DFT results

r²SCAN run on LiCu3Si (space group Cmcm), (001) face (remark: on (001), nearest to Cu and Li) finished: r2SCAN activation energy for dissociation of adsorbed NH3 = 1.42 eV, Ea(NH3(g) dissociative adsorption, r2SCAN) = 0.68 eV, adsorption energy ΔE_ads of NH3 dissociated into neighboring fragments, calculated with r2SCAN = -0.16 eV, energy of the NH3 dissociation transition state with the r2SCAN functional = 0.68 eV
r2SCAN+U run on LuNi2O5 (space group Pbam) finished: volume = 10 Å³ per atom